DFT results

[HSE06] tausonite (SrTiO3), Cd substituting for Ti: d_min(Cd–O), q = +1 = 2.10 Å, displacement of Cd from the lattice site in charge state +1 = 0.11 Å, d_min(Cd–O), q = 0 = 2.12 Å, displacement of Cd from the lattice site in charge state 0 = 0.12 Å, d_min(Cd–O), q = -2 = 2.14 Å, displacement of Cd from the lattice site in charge state -2 = 0.00 Å
[r2SCAN] HfZrO4 (space group P-1), Cd on Hf's site, an ordered alloy: d_min(Cd–O), q = 0 = 2.15 Å, displacement of Cd from the lattice site in charge state 0 = 0.11 Å, d_min(Cd–O), q = -1 = 2.15 Å, displacement of Cd from the lattice site in charge state -1 = 0.08 Å